* CdZnSe₄C₄N₄ (space group No. 82): DFT-r2SCAN principal EFG component V_zz at the C site -3.43 ×10²¹ V/m², asymmetry parameter η of the C EFG tensor 0.03, principal EFG component V_zz at the N site -3.07 ×10²¹ V/m², asymmetry parameter η of the N EFG tensor 0.46, N quadrupolar coupling constant C_Q (absolute value) 1.52 MHz, N NQR frequency ν_NQR (highest line) 1.31 MHz
* CuLu₂B₄O₁₀ (space group No. 14): r2SCAN+U principal EFG component V_zz at the Lu site 18.4 ×10²¹ V/m², asymmetry parameter η of the Lu EFG tensor 0.37, Lu quadrupolar coupling constant C_Q (absolute value) 1549 MHz, Lu NQR frequency ν_NQR (highest line) 327 MHz, principal EFG component V_zz at the Cu site -17.5 ×10²¹ V/m², asymmetry parameter η of the Cu EFG tensor 0.52